First-principles data

r²SCAN+rVV10 gives single Pb atom on unsupported 1H-phase WSe<sub>2</sub> monolayer with one W atom removed (remark: not checked against measurements; a trap on the path costs more to leave; from below, a trap on the path costs more to leave; assumes that the spin changes freely; leaving the opening costs more) a ΔE‡ for downward passage through the sheet, relative to the landing site on the upper face of 1.31 eV and a penetration barrier from below, relative to the landing site of 1.31 eV.

rev-vdW-DF2 predicts that isolated Ga atom on a suspended pristine 1H-NbS<sub>2</sub> monolayer (remark: not checked against measurements) has a through-sheet diffusion barrier from where the atom lands of 4.16 eV.

r²SCAN+rVV10 gives one silver atom on free-standing monolayer 1H-WSe<sub>2</sub> with a vacancy of one tungsten and three of its selenium neighbours (cut from the upper face) (remark: not checked against measurements; leaving the opening costs more) a ΔE‡ for downward passage through the sheet, relative to the landing site on the upper face of 0.24 eV and a penetration barrier from below, relative to the landing site of 0.15 eV.

r²SCAN+rVV10 predicts that single Ni atom on unsupported 1H-phase MoTe<sub>2</sub> monolayer with one Mo atom removed (remark: not checked against measurements; a trap on the path costs more to leave; assumes that the spin changes freely) has a through-sheet diffusion barrier from where the atom lands of 0.05 eV.

RPBE on r²SCAN+rVV10 geometries gives single Sc atom on freestanding 1H-WSe<sub>2</sub> monolayer with one Se vacancy in the top Se layer (remark: not checked against measurements) a ΔE‡ for downward passage through the sheet, relative to the landing site on the upper face of 4.46 eV and a penetration barrier from below, relative to the landing site of 1.76 eV.

RPBE on r²SCAN+rVV10 geometries gives one Rh atom on free-standing graphene with a divacancy whose 4 rim atoms each carry one H (remark: not checked against measurements; a trap on the path costs more to leave; leaving the opening costs more) a through-sheet diffusion barrier from where the atom lands of 0.32 eV.

r²SCAN+rVV10 gives one Ga atom on defect-free freestanding single-layer 1T-HfS<sub>2</sub> (remark: not checked against measurements; may not be converged) a through-sheet diffusion barrier from where the atom lands of 4.31 eV.

HSE06+rVV10 on r²SCAN+rVV10 geometries gives one Ag atom on free-standing monolayer 1H-WS2 with one W vacancy (remark: not checked against measurements; leaving the opening costs more) a through-sheet diffusion barrier from where the atom lands of 0.01 eV.

rev-vdW-DF2 on r²SCAN+rVV10 geometries gives one Mo atom on free-standing graphene with a divacancy whose 4 rim atoms are each terminated by one H (remark: not checked against measurements; a trap on the path costs more to leave) a through-sheet diffusion barrier from where the atom lands of 2.22 eV.

rev-vdW-DF2 on r²SCAN+rVV10 geometries predicts that 1H-MoS<sub>2</sub> monolayer, free-standing, with two side-by-side S vacancies in the upper S plane and one Ag atom (remark: not checked against measurements) has a ΔE‡ for downward passage through the sheet, relative to the landing site on the upper face of 5.19 eV and a penetration barrier from below, relative to the landing site of 3.90 eV.

rev-vdW-DF2 on r²SCAN+rVV10 geometries predicts that one tantalum atom on an unsupported hexagonal BN monolayer with a 21.8° tilt boundary of five- and seven-membered rings, with N-N bonds (remark: not checked against measurements; a trap on the path costs more to leave; from below, a trap on the path costs more to leave) has a ΔE‡ for downward passage through the sheet, relative to the landing site on the upper face of 0.92 eV and a penetration barrier from below, relative to the landing site of 1.16 eV.

HSE06+rVV10 on r²SCAN+rVV10 geometries predicts that single Al atom on freestanding 1H-WS<sub>2</sub> monolayer with two adjacent S column vacancies (four S atoms missing) (remark: not checked against measurements; leaving the opening costs more) has a through-sheet diffusion barrier from where the atom lands of 1.75 eV.

r²SCAN+rVV10 predicts that one K atom on free-standing pristine monolayer h-BN (remark: not checked against measurements) has a through-sheet diffusion barrier from where the atom lands of 11.08 eV.

rev-vdW-DF2 on r²SCAN+rVV10 geometries predicts that single Co atom on freestanding 1H-MoSe<sub>2</sub> monolayer with one Se vacancy in the top Se layer (remark: not checked against measurements) has a ΔE‡ for downward passage through the sheet, relative to the landing site on the upper face of 2.12 eV and a penetration barrier from below, relative to the landing site of 0.45 eV.

r²SCAN+rVV10 gives one Cr atom on free-standing single-layer 1T-PtSe<sub>2</sub> with one Pt atom removed (remark: not checked against measurements; the atom pulls one of the sheet's from its place; the atom falls into the opening, which then holds it; a hop in from further out wasn't calculated; leaving the opening costs more) a ΔE‡ for downward passage through the sheet, relative to the landing site on the upper face of 0.00 eV.

r²SCAN+rVV10 predicts that lone potassium adatom on suspended monolayer 1H-WSe<sub>2</sub> with one oxygen dopant replacing an Se atom of the upper face (remark: not checked against measurements) has a ΔE‡ for downward passage through the sheet, relative to the landing site on the upper face of 8.09 eV and a penetration barrier from below, relative to the landing site of 7.48 eV.

RPBE on r²SCAN+rVV10 geometries predicts that a single Au atom on unsupported pristine monolayer hexagonal BN at 2% equibiaxial tensile strain (remark: not checked against measurements) has a through-sheet diffusion barrier from where the atom lands of 8.06 eV.

HSE06+rVV10 on r²SCAN+rVV10 geometries gives 1H-MoS<sub>2</sub> monolayer, free-standing, with two side-by-side S vacancies in the upper S plane and one Mo atom (remark: not checked against measurements; from below, a trap on the path costs more to leave) a ΔE‡ for downward passage through the sheet, relative to the landing site on the upper face of 2.60 eV and a penetration barrier from below, relative to the landing site of 0.45 eV.

rev-vdW-DF2 on r²SCAN+rVV10 geometries gives one Ga atom on a free-standing graphene monolayer with a divacancy and 4 substitutional O at its rim (remark: not checked against measurements) a through-sheet diffusion barrier from where the atom lands of 1.93 eV.

r²SCAN+rVV10 gives isolated Sc atom on defective free-standing ML 1T-PtSe<sub>2</sub> (one V_Se, upper Se sublayer) (remark: not checked against measurements; from below, a trap on the path costs more to leave; leaving the opening costs more) a ΔE‡ for downward passage through the sheet, relative to the landing site on the upper face of 1.22 eV and a penetration barrier from below, relative to the landing site of 0.06 eV.

rev-vdW-DF2 on r²SCAN+rVV10 geometries gives lone Co atom on a substrate-free h-BN monolayer having a single vacancy at an B site (remark: not checked against measurements; assumes that the spin changes freely; leaving the opening costs more) a through-sheet diffusion barrier from where the atom lands of 1.23 eV.

RPBE on r²SCAN+rVV10 geometries gives single Ir atom on freestanding 1H-MoSe<sub>2</sub> monolayer with one Se vacancy in the top Se layer (remark: not checked against measurements; from below, a trap on the path costs more to leave) a ΔE‡ for downward passage through the sheet, relative to the landing site on the upper face of 2.99 eV and a penetration barrier from below, relative to the landing site of 0.58 eV.

RPBE on r²SCAN+rVV10 geometries predicts that one Fe atom on free-standing monolayer 1T-TiS2 with two S vacancies, one in each face and as close as they can be (remark: not checked against measurements; the empty opening is metastable; a trap on the path costs more to leave) has a through-sheet diffusion barrier from where the atom lands of 1.23 eV.

RPBE on r²SCAN+rVV10 geometries gives isolated Ir atom on a suspended pristine 1H-WSe<sub>2</sub> monolayer (remark: not checked against measurements; a trap on the path costs more to leave) a through-sheet diffusion barrier from where the atom lands of 1.71 eV.